Computed values

At the r2SCAN level, Rh3Sn4 in C2/m, #12 shows an elastic constant C11 of 171 GPa, an elastic constant C12 of 102 GPa, an elastic constant C13 of 95.5 GPa, an elastic constant C22 of 173 GPa, an elastic constant C23 of 95.7 GPa and an elastic constant C33 of 200 GPa.

According to HSE06, La3TiSe6 in Cmc21, #36 has a theoretical minimum vertical gap between the valence and conduction bands of 1.73 eV.

At the HSE06 level, RbTe3 in C2/m shows a theoretical energy band gap of 0.3 eV.

According to r2SCAN+U, LiUSiO5 in C2/c, #15 has a mean Bader charge on lithium atoms of 0.91 e, a mean Bader charge on uranium atoms of 2.97 e, a mean Bader charge on silicon atoms of 3.32 e and a mean Bader charge on oxygen atoms of -1.44 e.

According to r2SCAN, LaPdPtZn in R3m, #160 has a reflectance at 450 nm of 49 %, a reflectance at 550 nm of 40 %, a reflectance at 633 nm of 58 % and a reflectance at 650 nm of 59 %.

At the HSE06 level, Cu2NiSiSe4 in Fmm2, #42 shows a theoretical minimum vertical gap between the valence and conduction bands of 1.11 eV.

According to r2SCAN+rVV10 shifted to the HSE06 gap, BaGaSb in P3m1, #156 has an ordinary refractive index at 589 nm of 4.29 and a refractive index nc at 589 nm of 3.67.

At the r2SCAN level, Rh3IrPt2 in P4/mmm, #123 shows a modulus of the Pt atomic spin moment with SO coupling of 0.20 μ_B.

At the r2SCAN level, SrPdCu2Ga4 in R-3m shows a L* of 79, an a* (CIELAB colour) of 4, a CIELAB b* of 9 and a CIELAB chroma of 10.

According to HSE06, KBaFe2Br8 in P1, #1 has a theoretical energy band gap of 1.7 eV.

At the HSE06 level, MgCuP in Pnma, #62 shows a theoretical energy band gap of 0.5 eV.

According to r2SCAN+rVV10, Sb6O5F8 in P1, #1 has an energy separation between the two highest valence bands of 0.40 eV.

At the r2SCAN level, Li2CoAgH6 in P-3m1, #164 shows a hole effective mass in the ab plane of 1.3 m_0 and a mh* (∥ c) of 0.83 m_0.

According to r2SCAN, LaCu2Al in P63/mmc, #194 has a ΔEf of -0.3 eV atom⁻¹.

At the r2SCAN level, Ti6Sn2P in P-62m, #189 shows a shear elastic modulus of 56.9 GPa, a Young's modulus E of 149 GPa, a Poisson's ratio σ of 0.31, a D_calc of 5.87 g/cm3, a bulk modulus of elasticity of 127 GPa and a universal elastic anisotropy index of 1.1.

At the r2SCAN level, MnFe2Ni9 in P4/mmm, #123 shows a density of states at the Fermi energy of 0.46 per eV per atom.